- alpha-zinc pyrovanadate (space group C2/c): r2SCAN (on a learned potential's structures, which DFT didn't relax again where its forces were small, with any size correction from that potential's own relaxations) lowest energy barrier for long-range migration of interstitial Cu 0.248 eV
- AgPtO2 (space group P2/m): r2SCAN (on a learned potential's structures, which DFT didn't relax again where its forces were small, with any size correction from that potential's own relaxations) lowest energy barrier for long-range migration of interstitial Cu 0.304 eV